First-principles data

PBEsol on HSE06 geometries gives F on O's site next to W on Hf's site in HfZrO4 in Pc (polar orthorhombic phase, Hf and Zr in alternate (001) planes, charge +1, spin 1, on the O site with 2 Hf and 1 Zr at a mean 2.11 Å, about C1 symmetry, nucleus: W with 6 O at 2.02 to 2.22 Å and 1 F at 2.14 Å, part of the defect and with the most spin) (remark: transition-metal guests' couplings missed their lab check; much of the isotropic part may be the PAW potential's error; the PAW potential made test molecules' isotropic parts too large; the orbital term is left out, and may be large; the isotropic part lacks core polarization) a ¹⁸³W isotropic hyperfine coupling constant of -119 MHz.
PBEsol on HSE06 geometries predicts that a calcium dopant on a hafnium site adjacent to a tungsten dopant on a hafnium site in monoclinic HfO2 in No. 14 (charge -2, spin 1, about C1 symmetry, nucleus: W with 7 O at 1.97 to 2.21 Å, part of the defect and with the most spin) (remark: transition-metal guests' couplings missed their lab check; much of the isotropic part may be the PAW potential's error; the PAW potential made test molecules' isotropic parts too large; the orbital term is left out, and may be large; the isotropic part lacks core polarization) has a ¹⁸³W isotropic hyperfine coupling constant of -109 MHz.